With PET-OMat-S+D3(BJ) (machine-learned potential), we obtain for Mg$_{2}$HgZn$_{2}$Se$_{5}$ (space group I$\bar{4}$m2) a lowest optical phonon at the zone centre (negative if imaginary) of 26.29 cm⁻¹.
Calculations on Hf4Si5Ge3 (space group Cm) with PBEsol yield a lowest optical phonon at the zone centre (negative if imaginary) of 99.81 cm⁻¹.